Computed values

Formula & System & Theory & Remark & Bond length of the newly formed Cl–Pb bond in the product state [Å] \\
\hline
β-PbF$_{2}$ (111) surface & ligand transfer F* + SiHCl(CH3)2 → Cl* + SiHF(CH3)2, which hands Cl to a top Pb atom (originally bonded to 7 F), A = 1.35 nm² per surface cell & r2SCAN+rVV10 & may include a rearrangement of the surface; other bonds change too & 3.05 \\